BeMn(BO3)2 [R-3]
functional: r2SCAN+U
calculated E<sub>g</sub> (direct): 2.22 eV

MgHfSe<sub>2</sub> [P6<sub>3</sub>/mmc]
functional: r2SCAN+rVV10
ΔE<sub>f</sub>: -1.31 eV per atom

La<sub>2</sub>Sc<sub>3</sub>O<sub>7</sub> [C2/m]
functional: DFT-r2SCAN
density ρ: 5.62 g/cm³
energy relative to the most stable decomposition products: 63 meV per atom
E<sub>coh</sub> per atom: 6.99 eV per atom
D(E<sub>F</sub>): 0.11 per eV per atom

CaZn<sub>2</sub>Al<sub>2</sub>Ge<sub>2</sub> [P-3m1]
functional: DFT-r2SCAN
ρ(300 K) for 8 nm × 8 nm wire from r2SCAN: 36.3 micro-ohm cm

Fe5AlB2 [I4/mcm]
functional: DFT-r2SCAN
bulk modulus K: 173 GPa

Cu6Zn2Al [Immm]
functional: DFT-r2SCAN
density ρ: 8.18 g/cm³
energy relative to the most stable decomposition products: 18 meV per atom
E<sub>coh</sub> per atom: 3.44 eV per atom
D(E<sub>F</sub>): 0.27 per eV per atom

GeSe [Pmc2<sub>1</sub>], without spin polarization
functional: optB86b-vdW
ΔE<sub>f</sub>: -0.25 eV per atom
experimental value: GeSe (Pnma): formation enthalpy -50.3 kJ/mol (298.15 K)

PaTe [Cmcm]
functional: vdW-DF-cx
magnetization M: 0.00 μB/atom

Rb<sub>12</sub>Th<sub>6</sub>Se<sub>19</sub> [P1]
functional: r2SCAN+rVV10
bulk modulus K: 29 GPa

alpha-AlO(OH)
functional: a symmetry test for piezoelectricity
maximum electromechanical coupling coefficient k_t²: 0.0 %
highest longitudinal piezoelectric charge constant: 0.0 pC/N
absolute value of the piezoelectric charge constant d<sub>33</sub> along the c axis: 0.0 pC/N
highest longitudinal piezoelectric stress constant: 0.00 C m⁻²
highest e<sub>31</sub>,f of a substrate-clamped film: 0.00 C m⁻²
highest longitudinal piezoelectric g constant: 0.0 mV m/N

AgCuMgGeTe4 [I-4], temperature: 300, mass of: Cu, mass: 107.9
functional: Boltzmann equation in r2SCAN, with Cu's mass set to 107.9
orientation-averaged phonon thermal conductivity at 300 K from the Boltzmann transport equation using r²SCAN and a modified mass for one element: 2.14 W/mK
lattice thermal conductivity along the most conductive direction at 300 K (BTE, r2SCAN, atomic mass of one element changed): 2.16 W/mK
lattice thermal conductivity along the least conductive direction at 300 K (BTE, r2SCAN, one element's atomic mass modified): 2.09 W/mK
ratio of maximum to minimum directional lattice thermal conductivity at 300 K from the Boltzmann transport equation with r2SCAN and an altered atomic mass for one element: 1.03
mean phonon thermal conductivity of the isotopically pure crystal at 300 K from the Boltzmann transport equation in r2SCAN, with the mass of one element altered: 2.15 W/mK
mean relative phonon linewidth at 300 K (BTE, r2SCAN, one element's mass changed): 2.53 %

Sr<sub>3</sub>AuSi<sub>5</sub> [P-62m]
functional: r2SCAN, with independent particles
extinction coefficient k of the film at 365 nm: 2.55
365 nm refractive index (RI) of the film: 2.37

AuSi<sub>2</sub>As<sub>2</sub>P [Cmc2<sub>1</sub>]
functional: HSEsol
calculated E<sub>g</sub> (direct): 1.45 eV
calculated SOC-corrected band gap: 1.01 eV
density ρ: 5.88 g/cm³
energy relative to the most stable decomposition products: 62 meV per atom

LuScGe<sub>2</sub> [Pmmn]
functional: DFT-r2SCAN
magnetization M: 0.00 μB/atom

Li<sub>2</sub>MgGa [F-43m]
functional: DFT-r2SCAN
smallest eigenvalue of the plasma frequency tensor: 6.42 eV
second-highest principal plasma energy divided by the highest: 1
solar-weighted absorptance of a planar surface: 32 %
light transmittance τ<sub>v</sub> of a layer of thickness 10 nm under daylight illumination: 39 %
−ε<sub>1</sub>/ε<sub>2</sub> at 633 nm: 0.00
reflectance (633 nm): 14 %

Ni<sub>5</sub>Sb<sub>4</sub>Se [P6<sub>3</sub>/mmc]
functional: DFT-r2SCAN
magnetization M: 0.00 μB/atom